{"formula": "amorphous Ga-Zn-O with Ga:Zn = 1:5", "case": "Zn atom (bonded to 4 O; 3.94 Å from the defect) at interstitial H (charge -1; as H on metal; nearest metals Zn at 1.6 Å, Zn at 1.7 Å, Zn at 2.2 Å, Zn at 2.8 Å and Zn at 3.2 Å)", "xc": "DFT-r2SCAN", "remark": "not checked against measurements; a learned potential made the glass; usually not the lowest form at this charge; includes a lasting rearrangement of the glass; without the cell's charged background, about 0.2 eV higher per unit of positive charge; with the core hole its sign may differ", "initial-state contribution to the Zn 1s binding energy shift from the average over Zn atoms in the defect-free film [eV]": 0.16, "Zn 1s binding energy shift without final-state effects, relative to the same atom in the absence of the defect [eV]": 0.04}
{"formula": "hydroxylated bixbyite In2O3(111) with a bridging OH coverage of 3.4 per nm², in which 1.1 OH per nm² have been replaced by Cl", "case": "reaction OH(surface) + HCl(g) → Cl(surface) + H2O(g), in-plane supercell area: 1.78 nm2", "xc": "HSE06//r²SCAN+rVV10", "remark": "not checked against measurements", "integral reaction energy at this coverage, averaged from zero coverage [eV]": -1.03, "mean differential reaction energy over the coverage step from 0.6 per nm² to this coverage [eV]": -1.01}